## Ra4Pt2Se (space group R-3m)
r2SCAN+rVV10 results
volumetric mass density: 7.89 g/cm3
E_coh: 4.13 eV atom⁻¹
DOS at the Fermi level: 0.244 per eV per atom

## Nd3NS3 (space group Pnma)
r2SCAN results
volumetric mass density: 5.53 g/cm3
decomposition energy (negative if stable): -6 meV atom⁻¹

## Mn2Al3 (space group P4_132)
r2SCAN results
volumetric mass density: 4.54 g/cm3
decomposition energy (negative if stable): 92 meV atom⁻¹
E_coh: 3.65 eV atom⁻¹
DOS at the Fermi level: 0.42 per eV per atom

## CoNi5RuPt5 (space group Pmmm)
r2SCAN results
volumetric mass density: 15.08 g/cm3
decomposition energy (negative if stable): 37 meV atom⁻¹
E_coh: 5.31 eV atom⁻¹
DOS at the Fermi level: 0.86 per eV per atom

## Ni5OF8 (space group P-1)
r2SCAN+U results
volumetric mass density: 4.92 g/cm3

## Fe6SnSb (space group P-6m2)
r2SCAN results
volumetric mass density: 8.40 g/cm3
E_coh: 4.15 eV atom⁻¹
DOS at the Fermi level: 0.595 per eV per atom

## La3AlO6 (space group Cmc21)
r2SCAN+rVV10 results
volumetric mass density: 5.82 g/cm3
decomposition energy (negative if stable): 44 meV atom⁻¹
E_coh: 7.03 eV atom⁻¹

## SrHf20S12 (space group P2/m)
r2SCAN results
volumetric mass density: 10.01 g/cm3
decomposition energy (negative if stable): 47 meV atom⁻¹
E_coh: 6.25 eV atom⁻¹
DOS at the Fermi level: 0.22 per eV per atom

## RhAuSn3 (space group R3m)
r2SCAN results
volumetric mass density: 9.62 g/cm3
E_coh: 3.94 eV atom⁻¹
DOS at the Fermi level: 0.377 per eV per atom

## Zr6Pb3C4 (space group P-6m2)
PBEsol results
volumetric mass density: 8.91 g/cm3
decomposition energy (negative if stable): 35 meV atom⁻¹
DOS at the Fermi level: 0.24 per eV per atom

## CsSr5N10 (space group Cmmm)
r2SCAN+rVV10 results
volumetric mass density: 4.08 g/cm3
decomposition energy (negative if stable): 40 meV atom⁻¹
E_coh: 4.30 eV atom⁻¹
DOS at the Fermi level: 0.15 per eV per atom

## BiAsTe3 (space group C2/m)
r2SCAN+rVV10 results
volumetric mass density: 6.92 g/cm3
E_coh: 2.73 eV atom⁻¹

## Cs2Nb40Sb11Te4I2 (space group Imm2)
r2SCAN+rVV10 results
volumetric mass density: 7.90 g/cm3
decomposition energy (negative if stable): 40 meV atom⁻¹
E_coh: 5.80 eV atom⁻¹
DOS at the Fermi level: 0.41 per eV per atom

## Ni2RuTaRe2O11F (space group Amm2)
r2SCAN results
volumetric mass density: 8.23 g/cm3
decomposition energy (negative if stable): 35 meV atom⁻¹
E_coh: 5.78 eV atom⁻¹
DOS at the Fermi level: 0.12 per eV per atom

## NaNbO3 (sodium niobium oxide) (space group P2/c)
r2SCAN results
volumetric mass density: 3.84 g/cm3
E_coh: 5.87 eV atom⁻¹
expt.: NaNbO3 (orthorhombic, Pbcm): density = 4.55 g/cm³

## Hf2Zr2Hg2C3 (space group P-3m1)
r2SCAN results
volumetric mass density: 11.27 g/cm3
decomposition energy (negative if stable): 22 meV atom⁻¹
E_coh: 6.13 eV atom⁻¹
DOS at the Fermi level: 0.30 per eV per atom

## Zr2Ag2Al (space group P4/mbm)
r2SCAN results
volumetric mass density: 7.13 g/cm3
decomposition energy (negative if stable): 195 meV atom⁻¹
E_coh: 4.22 eV atom⁻¹
DOS at the Fermi level: 0.67 per eV per atom

## Li3B3C20 (space group Pm-3n)
r2SCAN results
volumetric mass density: 2.99 g/cm3
E_coh: 6.56 eV atom⁻¹

## Cd2Zn2PSeSBr (space group Pc)
r2SCAN results
volumetric mass density: 4.80 g/cm3
decomposition energy (negative if stable): 35 meV atom⁻¹
E_coh: 2.59 eV atom⁻¹

## InSbO3 (space group R-3)
vdW-DF3-opt2 results
volumetric mass density: 5.62 g/cm3
decomposition energy (negative if stable): 63 meV atom⁻¹

## NiIr3O6 (space group P2/m)
r2SCAN results
volumetric mass density: 11.07 g/cm3
decomposition energy (negative if stable): 147 meV atom⁻¹
E_coh: 5.10 eV atom⁻¹
DOS at the Fermi level: 0.29 per eV per atom

## GaTi2VO8 (space group Pmma)
r2SCAN+rVV10 results
volumetric mass density: 4.67 g/cm3
decomposition energy (negative if stable): 34 meV atom⁻¹
E_coh: 6.23 eV atom⁻¹

## Li2Ni7O8 (space group P-3m1)
r2SCAN+U results
volumetric mass density: 6.08 g/cm3
decomposition energy (negative if stable): 6 meV atom⁻¹

## CsHf6Zr3N12 (space group P-31m)
r2SCAN results
volumetric mass density: 6.92 g/cm3
decomposition energy (negative if stable): 113 meV atom⁻¹
E_coh: 6.81 eV atom⁻¹
DOS at the Fermi level: 0.29 per eV per atom